Simulation summary

Task: estimate the revTPSS result for PbCa2CuSi2O8 [P-3m1].
Answer: atomic volume 12.2 Å3/atom

Task: estimate the vdW-DF-cx result for AgCuIn2Te4 [I-42m] (remark: doubtful: it includes the strain energy of another functional's geometry).
Answer: ΔEf -0.14 eV atom⁻¹